[transition-state theory on PBEsol with r²SCAN+rVV10's prefactor] single Pd adatom at a close-packed step of W(110) (remark: the same calculation in r2SCAN+rVV10 missed its lab check on barriers): edge-diffusion jump rate per path along the base of the step at 25 °C = 2.3e+06 s⁻¹, edge-diffusion jump rate per path along the base of the step at 100 °C = 3.5e+07 s⁻¹, edge-diffusion jump rate per path along the base of the step at 250 °C = 8.1e+08 s⁻¹, edge-diffusion jump rate per path along the base of the step at 400 °C = 4.6e+09 s⁻¹
[HSE06 on r²SCAN+rVV10 geometries] V_O at the 180° (010) domain wall in orthorhombic Pca2_1 Hf0.5Zr0.5O2, cations ordered in alternating (001) layers, wall conserving the tetragonal pattern and polar-layer registry, q = +2 defect on a 3-coordinate O site, (0.25, 0.75, 0.25) in the paraelectric parent cell, one per 53 Å² of wall, switching path with O inside its cation tetrahedron throughout (remark: not checked against measurements; the wall slides freely from some places; uncorrected for its images' field, which can attract the wall): overall barrier to wall passage through the defect, lower-barrier direction = 0.636 eV, overall energy barrier for the domain wall to pass the defect, harder direction = 0.637 eV
[HSE] β-gallium(III) oxide in C2/m, nitrogen at the oxygen position paired with a hydrogen interstitial (N_O–H_i), charge +1, spin 1/2, on the O site with 3 Ga at a mean 1.87 Å, about C1 symmetry, nucleus: Ga with 4 O at 1.81 to 1.88 Å, 3.4 Å from the atom with the most spin (remark: this charge is never the stable one; the isotropic part lacks core polarization): A_iso(⁶⁹Ga) = -6.59 MHz, anisotropic part (A∥ − a_iso)/2 of the ⁶⁹Ga hyperfine interaction = 0.38 MHz
[optB88-vdW//rev-vdW-DF2] surface reaction MoO(OH)(ads) → MoO2(ads) + H(ads) on the Mo/N-terminated (001) plane of β-Mo2N (remark: the same calculation in rev-vdW-DF2 missed its lab check): activation barrier relative to the adsorbed reactant = 1.01 eV
[harmonic transition-state theory on r²SCAN+rVV10//rev-vdW-DF2] H transfer from adsorbed cyclo[C(CH2)CHCHCHCH] to the Si-terminated PtSi(011) surface (indexed with b < a < c) to form adsorbed cyclo[C(CH)CHCHCHCH] (remark: the same calculation in rev-vdW-DF2 missed its lab check on barriers): log10 of the rate constant of the forward reaction in s⁻¹ at 200 °C = -7.5, log10 of the rate constant of the forward reaction in s⁻¹ at 300 °C = -3.8, log10 of the rate constant of the forward reaction in s⁻¹ at 400 °C = -1.2, log10(k_rev/s⁻¹) at 300 °C, per site at unit coverages = -0.3, log10 of the reactive sticking probability at 300 °C = 0.0
[scalar-relativistic r²SCAN] isolated neutral P–Cs atom pair, lowest electronic state found, interaction energy divided by the bare nuclear Coulomb repulsion (remark: not checked against measurements): screening function at an interatomic distance of 0.25 Å = 0.181, screening function at an interatomic distance of 0.3 Å = 0.145, screening function at an interatomic distance of 0.35 Å = 0.115, screening function at an interatomic distance of 0.4 Å = 0.0920, screening function at an interatomic distance of 0.45 Å = 0.0752, screening function at an interatomic distance of 0.5 Å = 0.0627
[optB88-vdW//r²SCAN+rVV10] amorphous Al2O3 with 7.2 OH/nm², isopropoxodimethylaluminium adsorbed on a full inhibitor layer of bis(dimethylamino)dimethylsilane (bound by SiMe2(NMe2)2 + H* → SiC4H12N* + C2H7N; 1.8 per nm²), less one molecule per cell,, surface cell area 1.11 nm² (remark: not checked against measurements; one patch of a glass that a learned potential made; the slab has a lower form): adsorption energy for molecular (undissociated) adsorption, negative if favorable = -2.53 eV
[r²SCAN] face-centered cubic Ir(111) coated with a thin melt-quenched IrO2 film, layer areal density 41 atoms/nm², average of 2 samples, 102 Å² in-plane cell (remark: a learned potential made the layer): mean adsorbate–surface bond length d(Ir–Ir) = 2.96 angstrom, average Ir-O bonding distance, added atoms to substrate atoms = 2.05 angstrom
[r²SCAN+rVV10//rev-vdW-DF2] the reaction NH2N* → NH2* + N* on Ir(211) (remark: the same calculation in rev-vdW-DF2 missed its lab check): activation barrier relative to the adsorbed reactant = 0.62 eV
[r²SCAN] amorphous In-Ga-Zn oxide (In:Ga:Zn = 1:4:1), Ga atom (bonded to 5 O; 3.18 Å from the defect) at an O vacancy holding two H (charge +2; as one H on metal and a hydroxyl; the missing O was bonded to 3 Ga; nearest metals Ga at 1.8 Å, Ga at 2.4 Å, Ga at 2.8 Å, Ga at 2.9 Å and Ga at 3.1 Å) (remark: not checked against measurements; a learned potential made the glass; without the cell's charged background, about 0.2 eV higher per unit of positive charge; with the core hole its sign may differ): Ga 1s binding energy shift in the initial-state approximation, relative to the Ga mean in the pristine film = 0.20 eV, Ga 1s BE shift (initial state only, same atom, defective minus pristine) = 0.12 eV
[r²SCAN] amorphous InGaZnO4 cooled from the melt at 3 K/ps, O atom (bonded to 2 In, 1 Ga and 1 Zn; 3.23 Å from the defect) at interstitial H (charge -1; as a hydroxyl; nearest metals Ga at 2.4 Å, Zn at 2.6 Å, Ga at 2.6 Å, In at 2.7 Å and In at 2.9 Å) (remark: such values missed their lab check; a learned potential made the glass; metals trap two of the electrons, and in HSE06 such forms are almost never as stable as charge +1; includes a lasting rearrangement of the glass): ¹⁷O quadrupolar coupling constant C_Q = 1.71 MHz, EFG asymmetry parameter η = 0.49
[PBEsol ΔSCF on r²SCAN+rVV10 geometries] bare monoclinic HfO2(001), surface Hf atom (bonded to 4 O, and to O of the adsorbate; 0.8 Å below the adsorbate-free surface's top heavy atom) beside intact adsorbed acetic acid, coverage 0.95 per nm² (remark: its lab check passed, but had no case like this; the surface is metastable, as it has a lower form; its calibration, in a metal, may not carry over; at best metastable, as a reacted form is lower; a bond of the surface opens; less sure for a transition metal in a compound): hafnium 4f7/2 ionisation energy referred to the adsorbate-free surface's vacuum level after calibration against a single measured line = 21.61 eV
[ωB97X-D3(BJ)] gaseous BrF2, name: bromine difluoride: zero-point energy correction = 0.081 eV
[rev-vdW-DF2] CO(ads) on Rh(111): ΔZPE of adsorption = 0.05 eV, net QTAIM charge on the adsorbate = -0.33 e, ΔΦ upon adsorption (1 adsorbate per 1.01 nm²) = 0.34 eV, ω_max of the adsorbate (harmonic) = 1731 1/cm
[r²SCAN] an extra Rh atom in amorphous Si3N4, charge 0, mean over cells' lowest sites (remark: a learned potential made the glass; the guest binds to a flaw of the glass in some cells): net Bader charge of Rh = -0.14 e, net spin moment = 1 Bohr magnetons
[r²SCAN+rVV10] Co bulk crystal in P63/mmc, etch reaction Co(s) + CH3COOH(g) → Co(CH3COO)(g) + 0.5 H2(g) (remark: its electronic state is in doubt): net reaction energy per atom removed = 3.60 eV
[r²SCAN+rVV10] OH- and NH-terminated β-Si3N4(0001) (6.0 OH/nm², 6.0 NH/nm²), reaction O-H* + MoO2(acac)2 → O-MoO2(acac)* + Hacac (MoO2(acac)2 = bis(acetylacetonato)dioxomolybdenum), surface cell area 1.50 nm² (remark: the slab has a lower form): d(Mo–O) of the new bond in the product = 1.90 angstrom
[r²SCAN+rVV10 + harmonic transition-state theory on rescaled r²SCAN geometries and vibrations] titanium monosilicide in Pnma, B_i migration, along [010], the fastest diffusion direction, p(B2H6) = p(H2) = 1 bar, assuming a dilute solution and no compound formation (remark: not checked against measurements): base-10 logarithm of the permeability in atoms per meter per second at 100 °C = -13.4, base-10 logarithm of the permeability in atoms per meter per second at 400 °C = 4.7
[DD-RSH-CAM] rutile titanium dioxide in P4_2/mnm, vanadium at the titanium position (remark: a charge may not be stable; this method missed its lab check on levels): PL band width W(300 K) for hole capture by the -1 state = 0.71 eV
[PBEsol on HSE06 geometries] diamond cubic Si in Fd-3m, interstitial vanadium (V, which isn't a vacancy), charge 0, spin 5/2, about Td symmetry, nucleus: Si with 4 Si at 2.35 to 2.36 Å, 4.51 Å from the atom with the most spin, mean of 12 alike (remark: the ground state is unsure): ∫(ρ↑ − ρ↓) dV over the atom's Voronoi cell = 0.017 electrons
[transition-state theory on r²SCAN+rVV10] Si46N32C26H28 model of a-SiCN:H at 21 at% H, reaction Si-C + H2O → Si-OH + H-C of one molecule with one Si-C bond, one site picked for a low-lying product, d(Si–C) = 1.91 Å, attacked Si bound to 2 N + 2 C, leaving C to 1 H + 3 Si, ∠Si–C–X = 84°, 114°, 122° (remark: not checked against measurements; the glass is a bond-switching model; this glass's gap and easiest reactions may be those of defects; no tunnelling or back reaction): log₁₀ of the elementary-step rate constant in s⁻¹ once the molecule has reached the bond, at 400 °C = 0.1, log10(r/s⁻¹) for the per-bond rate r at 400 °C and an equilibrium gas pressure of 1 bar = -2.0, log₁₀ of the elementary-step rate constant in s⁻¹ once the molecule has reached the bond, at 900 °C = 4.8, log10(r/s⁻¹) for the per-bond rate r at 900 °C and an equilibrium gas pressure of 1 bar = 0.9
[RPBE-D3//r²SCAN+rVV10] CF2 adsorbate on dimerized Si0.5Ge0.5(100), 2×1 reconstruction, every dimer atom carrying exactly one H, coverage 0.82 per nm², reacted: its C on 1 Ge and 1 Si, inserted into a surface bond, and in the surface 1 Ge-Si bond opened (remark: not checked against measurements; one random arrangement of the alloy; other products may be lower): adsorption energy of the reacted state relative to the gas-phase molecule (negative if exothermic) = -2.00 eV
[ωB97X-D3(BJ)] gaseous Pt(C2H4)(CO)3⁺, doublet, cation of: tricarbonyl(ethylene)platinum: distance from the Pt centre to the nearest ligand C atom = 1.994 angstrom, longest centre–ligand distance r_max(Pt–C) = 2.324 angstrom, smallest ∠(C–Pt–C) = 95 degrees, maximum C-Pt-C angle = 156 degrees, smallest C-Pt-C2H4 angle = 93 degrees, largest C-Pt-C2H4 angle = 143 degrees
[RPBE on rescaled rev-vdW-DF2 geometries] outdiffusion of sulfur at the RuAl(100) surface with Al termination, 1.4 × 10¹⁴ S atoms/cm², migration from the most favorable site 2.15–4.3 Å deep to the most favorable one no deeper than 2.15 Å (remark: not checked against measurements; the saddle leads to a state with a displaced host atom): overall energy barrier without zero-point correction = 0.70 eV
[transition-state theory on r²SCAN-D4//PBE0-D3(BJ)] gas-phase reaction SiH3(NSi2H6) + HF → SiH3F + disilazane, NSi2H6: disilylamido (remark: not checked against measurements; the barrier from the reactants' complex may be much higher): log10 of the pseudo-first-order rate constant in s⁻¹ at 100 Pa of co-reactant and 200 °C = -2.5, log10 of the pseudo-first-order rate constant in s⁻¹ at 100 Pa of co-reactant and 300 °C = -1.5, log10 of the pseudo-first-order rate constant in s⁻¹ at 100 Pa of co-reactant and 400 °C = -0.9
[LAK on r²SCAN geometries] a-InGaZnO (In:Ga:Zn = 1:1:2), Ga atom (bonded to 4 O; to 5 O without the defect; 2.46 Å from the defect) at an O vacancy holding one H (charge +1; as H on metal; the missing O was bonded to 1 In, 1 Ga and 2 Zn; nearest metals Zn at 2.0 Å, Zn at 2.0 Å, In at 2.2 Å, Ga at 2.5 Å and Zn at 3.4 Å) (remark: such values missed their lab check; a learned potential made the glass): quadrupole interaction constant C_Q of the ⁷¹Ga nucleus = -17.2 MHz
[ωB97X-D3(BJ)] gas-phase reaction Si(CH3)3(N(CH3)2) + HOSiH2OSiH2OH → Si(CH3)3(OSiH2OSiH2OH) + HN(CH3)2, second reactant: a molecular model of a pair of neighbouring silanols; surface modeled: silica: internuclear separation of the reacting Si–N bond in the first reactant = 1.74 angstrom, first-reactant Mayer bond order for the Si–N bond that undergoes reaction = 1.07, net charge on the Si atom in reactant 1 by Hirshfeld partitioning = 0.41 e, length of the hydrogen–oxygen bond that reacts in the second reactant = 0.97 angstrom, Mayer's bond order for the reacting hydrogen-oxygen bond in the second-listed reactant = 0.93
[r²SCAN+rVV10] OH-terminated SiO2(101) (α-cristobalite, single silanols, 4.9 OH nm⁻²), etch step (*O)3ZrF + HCl(g) → (*O)2ZrClF···*OH (HCl adding across the Zr-O back bond; Zr in place of the reacting Si atom), cell area 1.63 nm² (remark: this method missed its lab check on barriers; a lower adsorbed state, with the proton already passed, may exist): forward barrier from the adsorbed state = 0.22 eV
[r²SCAN ΔSCF on r²SCAN+rVV10 geometries] pristine Al(111), surface Al atom (bonded to 9 Al, and to W of the adsorbate; level with the adsorbate-free surface's top heavy atom; Al-Al 2.76 to 2.86 Å, Al-adsorbate W 2.55 Å) beside reacted WF6 (split into F5W (on Al) and F (on Al)), 0.91 nm⁻² coverage (remark: its lab check passed, but had no case like this; other products may be lower): Al 2p3/2 binding energy (referenced to the Fermi level, calibrated to one measured line) = 72.20 eV, binding energy offset of the aluminum 2p3/2 photoemission peak from the substrate's own peak = -0.45 eV, initial-state term of ΔE_B(Al 2p3/2) relative to the substrate line = -0.54 eV, final-state component of the Al 2p3/2 CLS (referenced to the substrate line) = 0.09 eV
[r²SCAN+rVV10] one Sr atom on free-standing pristine monolayer 1T-PtS2, where it lands, in a periodic sheet of 48 atoms: energy of the highest occupied state referenced to the atom-side vacuum level = -4.06 eV, E_LUMO − E_vac (atom side) = -3.47 eV
[CCSD(T)//ωB97X-D3(BJ)] gas-phase Ni(CO)2(PH3) fragmentation yielding Ni(CO)2 and PH3 (remark: not checked against measurements; some of this molecule's thresholds have a large triples correction): ΔE_diss(0 K) = 1.22 eV
[transition-state theory on optB88-vdW//r²SCAN+rVV10] bare Ru(0001), reaction [C6H15O3Si]* + Ru(tmm)(CO)3 → [C6H15O3Si]Ru(tmm)(CO)2* + CO (Ru(tmm)(CO)3 = tricarbonyl(trimethylenemethane)ruthenium) at a full inhibitor layer of trimethoxy(propyl)silane (bound by Si(nPr)(OMe)3 → SiC6H15O3* + ½ H2; 1.9 per nm²), 1.57 nm² cell, gas at 10 Pa (remark: not checked against measurements; an unconfirmed saddle; with estimated vibrations): decadic logarithm of the rate coefficient in s⁻¹ for reaction out of the adsorbed state at 250 °C = -4.2